Simulation summary

compound, space group, functional, elastic Debye temperature [K]
Li2InGaTe4, I-42m, GGA-PBEsol, 164.2
HfCs₂Cl₄Br₂, I4/mmm, GGA-PBEsol, 123.5
Mg₂Ge₂PAs₃, C2, GGA-PBEsol, 298.6
La2GaTe, Cmcm, GGA-PBEsol, 221.0
In₃As₂Sb, Cmc2₁, GGA-PBEsol, 216.8
CuCdSr₂, R3m, GGA-PBEsol, 137.8
AlPt₂Ta, P4/mmm, vdW-DF3-opt1, 272.9
CsMgSb, P4/nmm, LDA, 180.1
Ag₄PtPd₄, I4/mmm, EAM (force field), 247.7
In2GaAs2P, Cm, GGA-PBEsol, 283.0
Ag₃SeF, R3, GGA-PBEsol, 169.5
CdZnBa₄, Cmmm, GGA-PBEsol, 140.6
Pt₃Ti₂ZrSi₃, P3m1, GGA-PBEsol, 358.7
TiSi3C4, P-4m2, GGA-PBEsol, 788.7
Ti3NbNi2, Fmm2, GGA-PBEsol, 329.2
BeMg₃SeTe₃, Pmm2, GGA-PBEsol, 220.9